Cs3AuO (P63/mmc), (10-10) surface
functional: DFT (r2SCAN)
VBM depth below vacuum: 3.0 eV

RbGaI$_3$(011) (P2$_1$/c)
functional: DFT (r2SCAN)
VBM depth below vacuum: 5.8 eV

BaCu2S2 (Pnma), (210) surface
functional: DFT (r2SCAN)
VBM depth below vacuum: 3.8 eV

PdTiF$_6$(01$\bar{1}$2) (R$\bar{3}$)
functional: DFT (r2SCAN)
VBM depth below vacuum: 8.3 eV

Mn7F16 (R-3), (11-23) surface
functional: DFT (r2SCAN)
VBM depth below vacuum: 5.8 eV

P2-type NaCoO$_2$(10$\bar{1}$0), spin-paired calculation
functional: r2SCAN+U
VBM depth below vacuum: 3.8 eV

CaAlTaO$_5$(110) (C2/c)
functional: DFT (r2SCAN)
VBM depth below vacuum: 6.5 eV

PtGeS(010) (Pca2$_1$)
functional: DFT (r2SCAN)
VBM depth below vacuum: 5.8 eV

Na2CuP (Cmcm), (100) surface
functional: DFT (r2SCAN)
VBM depth below vacuum: 2.3 eV

ZnIn2SnN4 (I-42m), (102) surface
functional: DFT (r2SCAN)
VBM depth below vacuum: 5.2 eV

PtSe$_2$(0001) (P$\bar{3}$m1)
functional: DFT (r2SCAN)
VBM depth below vacuum: 5.5 eV

Ga$_2$GeS(110) (I$\bar{4}$2d)
functional: DFT (r2SCAN)
VBM depth below vacuum: 5.1 eV

AgZnGaS3 (Cm), (010) surface
functional: DFT (r2SCAN)
VBM depth below vacuum: 6.1 eV

chalcopyrite ZnSnAs$_2$(110)
functional: r2SCAN+rVV10
VBM depth below vacuum: 5.1 eV

BaZnPF (P4/nmm), (102) surface
functional: DFT (r2SCAN)
VBM depth below vacuum: 3.4 eV

LiZn$_3$Se$_4$(100) (I$\bar{4}$2m)
functional: r2SCAN+rVV10
VBM depth below vacuum: 5.0 eV

Sc$_2$GeTe$_4$(100) (C2/m)
functional: DFT (r2SCAN)
VBM depth below vacuum: 5.0 eV

LuCu$_2$O$_4$(211) (I4$_1$/a)
functional: DFT (r2SCAN)
VBM depth below vacuum: 4.9 eV

P$_2$Te$_3$(010) (P2$_1$/c)
functional: r2SCAN+rVV10
VBM depth below vacuum: 4.9 eV

ZnNiGeO$_4$(001) (P4$_1$22)
functional: r2SCAN+U
VBM depth below vacuum: 5.9 eV

LiRhTiO$_4$(110) (Imma)
functional: DFT (r2SCAN)
VBM depth below vacuum: 4.9 eV

Ta$_3$O$_7$F(100) (Cmm2)
functional: DFT (r2SCAN)
VBM depth below vacuum: 7.4 eV

chalcopyrite AgGaS$_2$(110)
functional: DFT (r2SCAN)
VBM depth below vacuum: 6.2 eV

BaWN3 (C2/m), (111) surface
functional: DFT (r2SCAN)
VBM depth below vacuum: 4.2 eV

TlAlF$_4$(001) (P4/mmm)
functional: r2SCAN+rVV10
VBM depth below vacuum: 6.3 eV

CuInSiTe$_4$(100) (I$\bar{4}$)
functional: r2SCAN+rVV10
VBM depth below vacuum: 5.2 eV

Au$_4$(SO$_4$)Te(210) (P2$_1$3)
functional: DFT (r2SCAN)
VBM depth below vacuum: 6.3 eV

zinc-blende BeS(110) (F$\bar{4}$3m)
functional: DFT (r2SCAN)
VBM depth below vacuum: 6.7 eV

InF$_3$(11$\bar{2}$3) (R$\bar{3}$c)
functional: r2SCAN+rVV10
VBM depth below vacuum: 8.8 eV

Sr4IrO6 (R-3c), (11-20) surface
functional: DFT (r2SCAN)
VBM depth below vacuum: 2.4 eV

Sr$_2$Bi$_2$O$_2$Se$_3$(20$\bar{1}$) (C2/m)
functional: r2SCAN+rVV10
VBM depth below vacuum: 5.2 eV

wurtzite GaAs(10$\bar{1}$0)
functional: DFT (r2SCAN)
VBM depth below vacuum: 5.1 eV
measured: GaAs (F-43m): ionisation energy = 5.5 eV (sum of gap and electron affinity)